cubic NbCoGe [F$\bar{4}$3m], neutral Co$_{\mathrm{i}}$, 48-atom cell, from the pure elements | AM05 (remark: doubtful: it includes the strain energy of another functional's geometry) | formation energy E$_{f}$: 1.28 eV
tetragonal HfPt$_{8}$ [I4/mmm], neutral O$_{\mathrm{i}}$, 27-atom cell, Pt-rich | r2SCAN (remark: doubtful) | formation energy E$_{f}$: 1.68 eV
cubic Cu$_{4}$InSb [F$\bar{4}$3m], neutral In$_{\mathrm{Cu}}$, 24-atom cell, from the pure elements | LDA (remark: doubtful) | formation energy E$_{f}$: 0.44 eV
rhombohedral Ti$_{7}$Co$_{6}$ [R$\bar{3}$m], neutral V$_{\mathrm{Ti}}$ (6-fold site), 52-atom cell, Co-rich | r2SCAN | formation energy E$_{f}$: 1.99 eV
trigonal W$_{3}$VS$_{4}$Se$_{4}$ [P3m1], neutral Vac$_{\mathrm{S}}$ (site 1 of 4), 36-atom cell, from the pure elements | rVV10 | formation energy E$_{f}$: 3.40 eV
trigonal GdPdIn [P31m], neutral V$_{\mathrm{In}}$, 27-atom cell, from the pure elements | SevenNet-l3i5 (machine-learned potential) | formation energy E$_{f}$: 1.61 eV
CuGaSiO4 [I212121], neutral Cu vacancy, 28-atom cell, from the pure elements | PBEsol | formation energy E$_{f}$: -0.52 eV
Pt4Cu3 [R3], neutral Pt vacancy (site 2 of 2), 28-atom cell, Cu-rich | PBEsol | formation energy E$_{f}$: 1.28 eV
rhombohedral Zr$_{2}$Nb$_{5}$C$_{3}$ [R$\bar{3}$m], neutral V$_{\mathrm{Nb}}$ (site 2 of 3), 40-atom cell, from the pure elements | r2SCAN | formation energy E$_{f}$: 3.28 eV
tetragonal CaLa$_{6}$Te$_{8}$ [I4/mmm], neutral Ca$_{\mathrm{i}}$, 30-atom cell, from the pure elements | r2SCAN (remark: doubtful) | formation energy E$_{f}$: -1.34 eV
LaAgOSe [P4/nmm], neutral La interstitial, 32-atom cell, from the pure elements | PBEsol (remark: doubtful) | formation energy E$_{f}$: 3.39 eV
orthorhombic Hf$_{3}$GaN [Cmcm], neutral N$_{\mathrm{i}}$, 30-atom cell, from the pure elements | PET-OMAD-S (machine-learned potential) | formation energy E$_{f}$: -1.64 eV